First-principles data

## NbRu2Al in Fm-3m, cubic, substitutional copper on the aluminum site, site fraction 1/8
LDA results
density of states within about 0.4 eV of the Fermi energy: 0.414 states/eV per atom

## Mg2VRh5B2 in P4/mbm, tetragonal, neutral magnesium vacancy defect, 40 atoms/cell
PBEsol results
density of states within about 0.4 eV of the Fermi energy: 0.410 states/eV per atom
total spin moment m_s of the cell: 0.000 Bohr magnetons
max. atomic spin moment m_s: 0.000 Bohr magnetons

## Co2NiPt3Si6 in Pm, monoclinic
r²SCAN results
density of states within about 0.4 eV of the Fermi energy: 0.263 states/eV per atom
mixing energy relative to CoNi2Si3 and CoPt2Si3 in the P21/m structure: 12.44 meV/atom

## Mg3La3AuIn2 in P31m, trigonal, neutral antisite magnesium on the indium sublattice, 27 atoms/cell
TM results
density of states within about 0.4 eV of the Fermi energy: 0.890 states/eV per atom

## Fe3Ir in P4/mmm, tetragonal, substitutional platinum on the iridium site, site fraction 1/8
r2SCAN+rVV10 results
density of states within about 0.4 eV of the Fermi energy: 0.443 states/eV per atom
spin polarization around the Fermi energy: -35.01 %
total spin moment m_s of the cell: 76.46 Bohr magnetons
max. atomic spin moment m_s: 3.102 Bohr magnetons

## Ti2CrTa3C6 in P-1, triclinic
r²SCAN results
density of states within about 0.4 eV of the Fermi energy: 0.266 states/eV per atom
spin polarization around the Fermi energy: 2.11 %
max. atomic spin moment m_s: 2.299 Bohr magnetons

## Zr6CN in P-31c, trigonal
PBEsol results
density of states within about 0.4 eV of the Fermi energy: 0.900 states/eV per atom

## HfZrSn in Pnma, neutral Hf-on-Sn antisite, 24-atom cell
OFR2 results
density of states within about 0.4 eV of the Fermi energy: 0.828 states/eV per atom

## ordered Hf0.75Zr0.25P in P3m1, trigonal
PBEsol results
density of states within about 0.4 eV of the Fermi energy: 0.264 states/eV per atom

## V2Co2Au in P4/mbm, tetragonal, neutral gold vacancy defect, 30 atoms/cell
PBEsol results
density of states within about 0.4 eV of the Fermi energy: 1.001 states/eV per atom

## Ti2Mo5CrN8 in P3m1, B substituting for N (site 4 of 8), 12.5% B
r²SCAN results
density of states within about 0.4 eV of the Fermi energy: 0.386 states/eV per atom
spin polarization around the Fermi energy: -4.85 %
total spin moment m_s of the cell: 0.298 Bohr magnetons
max. atomic spin moment m_s: 0.291 Bohr magnetons

## Mg6PtIn2 in P31m, Co substituting for Pt, 1 in 6
PBEsol results
density of states within about 0.4 eV of the Fermi energy: 0.383 states/eV per atom

## θ-Al2Cu in I4/mcm, tetragonal, substitutional titanium on the copper site, 25% Ti-doped
TM results
density of states within about 0.4 eV of the Fermi energy: 0.433 states/eV per atom

## Ba4In2O in P21/m, B substituting for O, 1 in 4
HSE12 results
density of states within about 0.4 eV of the Fermi energy: 0.514 states/eV per atom

## LaAg2Al3 in P6/mmm, hexagonal, neutral native aluminum interstitial, 36 atoms/cell
r²SCAN results
density of states within about 0.4 eV of the Fermi energy: 0.335 states/eV per atom

## Ti4Nb4Rh in I4/mmm, tetragonal, neutral antisite niobium on the titanium sublattice, 27 atoms/cell
HSE12s results
density of states within about 0.4 eV of the Fermi energy: 1.094 states/eV per atom

## Hf9TaNb2O3 in P-3m1, trigonal
OFR2 results
density of states within about 0.4 eV of the Fermi energy: 0.625 states/eV per atom

## Y4SeS2 in R-3m, rhombohedral
r2SCAN+SOC results
density of states within about 0.4 eV of the Fermi energy: 0.534 states/eV per atom

## delta-MoN in P63mc, K substituting for Mo (site 2 of 2), 1 in 16
vdW-DF3-opt2 results
remark: doubtful: the cells may differ in a second way, such as a distortion that only some of them made, so their differences needn't come from the stated change
density of states within about 0.4 eV of the Fermi energy: 0.394 states/eV per atom

## IrIn3 in P4_2/mnm, tetragonal
SG4 results
density of states within about 0.4 eV of the Fermi energy: 0.315 states/eV per atom

## Sr2Cu2Zn in C2/m
r²SCAN results
density of states within about 0.4 eV of the Fermi energy: 0.499 states/eV per atom

## ZrBr2Cl in Amm2, neutral Br vacancy (site 2 of 3), 32-atom cell
rev-vdW-DF2 results
density of states within about 0.4 eV of the Fermi energy: 0.682 states/eV per atom

## HfPt6Ga in P4/mmm, tetragonal, neutral antisite gallium on the platinum sublattice (next to 4 Hf and 8 Pt), 32 atoms/cell
PBEsol results
density of states within about 0.4 eV of the Fermi energy: 0.309 states/eV per atom

## mitrofanovite Pt3Te4 in R-3m
TM results
density of states within about 0.4 eV of the Fermi energy: 0.338 states/eV per atom

## Nb4WGe3 in I4/mcm
HSE06 results
density of states within about 0.4 eV of the Fermi energy: 0.437 states/eV per atom

## HfZr3Ir4Sb4 in P-42m
PBEsol results
density of states within about 0.4 eV of the Fermi energy: 0.321 states/eV per atom
Hill-averaged shear modulus G_H: 63.62 GPa
E_VRH: 167.5 GPa
C11: 248.8 GPa
C12: 106.2 GPa
C13: 105.3 GPa

## CoAg2Cu in Pmm2, orthorhombic, substitutional manganese on the copper site, 25% Mn-doped
v2-sregTM results
density of states within about 0.4 eV of the Fermi energy: 0.596 states/eV per atom
spin polarization around the Fermi energy: -47.13 %
total spin moment m_s of the cell: 11.11 Bohr magnetons
max. atomic spin moment m_s: 3.821 Bohr magnetons

## La2Au4AgGe3 in P-4m2, tetragonal
r²SCAN results
density of states within about 0.4 eV of the Fermi energy: 0.405 states/eV per atom

## Nb4Mo3Rh in Pmmm, orthorhombic
r2SCAN+SOC results
density of states within about 0.4 eV of the Fermi energy: 0.629 states/eV per atom

## palladium silicide in P31m, trigonal, substitutional tin on the palladium site (4-fold site), site fraction 1/18
HSE06 results
density of states within about 0.4 eV of the Fermi energy: 0.190 states/eV per atom

## ordered Ge1.5Si1.5C2 in C2, monoclinic, substitutional tin on the silicon site (site 3 of 3), site fraction 1/15
r²SCAN results
density of states within about 0.4 eV of the Fermi energy: 0.120 states/eV per atom

## ordered Zr0.5Ti0.5Se1.25Te0.75 in P1, triclinic, neutral titanium vacancy defect, 36 atoms/cell
HSE12s results
density of states within about 0.4 eV of the Fermi energy: 0.228 states/eV per atom